Within PET-MAD-S 1.6 (machine-learned potential), Sr4Po3S [Pm-3m] is found to have a Debye temperature from elastic wave velocities of 198.9 K.
Within SevenNet-l3i5+D3(BJ) (machine-learned potential), HgGaAlTe₃Se [P1] is found to have a Debye temperature from elastic wave velocities of 172.7 K.
Within hybrid DFT (HSE06), TiNbRu [I4mm] is found to have a Debye temperature from elastic wave velocities of 488.3 K.
Within SevenNet-0 (machine-learned potential), Ga₂AlP₂As [Imm2] is found to have a Debye temperature from elastic wave velocities of 343.6 K.
Within DFT (PBEsol), LaAgCdAs₂ [P3m1] is found to have a Debye temperature from elastic wave velocities of 230.7 K.
MgZrCo [Cmcm] was studied in DFT (PBEsol), where its Debye temperature from elastic wave velocities equals 329.0 K.
Ba₂LuO₃F [P4/nmm] was studied in hybrid DFT (HSE06), where its Debye temperature from elastic wave velocities equals 309.5 K.
CrCo₂ [Immm] was studied in DFT (r2SCAN) (remark: doubtful), where its Debye temperature from elastic wave velocities equals 478.0 K.
Within DFT (PBEsol), CdAlPSe [R3m] is found to have a Debye temperature from elastic wave velocities of 295.6 K.
Within hybrid DFT (HSE06), KAu₂ [Imma] is found to have a Debye temperature from elastic wave velocities of 138.5 K.
Cs₄BeBi₂ [R-3m] was studied in DFT (PBEsol), where its Debye temperature from elastic wave velocities equals 89.60 K.
Within PET-OMAD-S (machine-learned potential), Ta₁₀PdPt [C2/m] is found to have a Debye temperature from elastic wave velocities of 245.4 K.
CaLa₂Ir [R-3m] was studied in hybrid DFT (HSE06), where its Debye temperature from elastic wave velocities equals 141.5 K.
Hg2Be4S3Se3 [P3m1] was studied in SOGGA, where its Debye temperature from elastic wave velocities equals 309.5 K.
Within DFT (PBEsol), MgPd5 [Cmmm] is found to have a Debye temperature from elastic wave velocities of 326.0 K.
Within DFT (PBEsol), LaBiGa2O6 [Imm2] is found to have a Debye temperature from elastic wave velocities of 430.8 K.